The (0001) facet of rhombohedral Al<sub>2</sub>S<sub>3</sub> in #167 (8.2 Å thick film) was studied in DFT (PBEsol), where its ionisation energy equals 7.02 eV.
Within HSE06@PBE, the (10-10) surface of Na2LiGa3S3Se3 in P31m (5.6 Å film) (remark: doubtful: the cells may differ in a second way, such as a distortion that only some of them made, so their differences needn't come from the stated change) is found to have an ionisation energy of 6.08 eV.
The (100) facet of tetragonal Al<sub>2</sub>GaP<sub>3</sub> in #119 (7.7 Å thick film) was studied in DFT (PBEsol), where its ionisation energy equals 5.63 eV.
Within optB88-vdW, a 2D form of rhombohedral ZrHf<sub>2</sub>S<sub>6</sub> in #148 (2 monolayers) is found to have an ionisation energy of 6.78 eV.
The (111) facet of vacancy-ordered double perovskite SnCs<sub>2</sub>I<sub>6</sub> (7.0 Å thick film) was studied in AM05, where its ionisation energy equals 5.48 eV. Measurements on SnCs2I6 (Fm-3m) find an ionisation energy of 5.92 eV (approximate value, X-ray photoelectron spectroscopy).
Within DFT-LDA, the (11-20) facet of rhombohedral Hg<sub>2</sub>AsI in #160 (8.9 Å thick film) is found to have an ionisation energy of 5.36 eV.
The (110) facet of tetragonal CaSrPBr in #123 (9.2 Å thick film) was studied in DFT (PBE), where its ionisation energy equals 2.82 eV.
Within DFT (PBEsol), the (010) facet of orthorhombic Sc<sub>3</sub>Y<sub>2</sub>N<sub>5</sub> in #71 (7.0 Å thick film) is found to have an ionisation energy of 3.36 eV.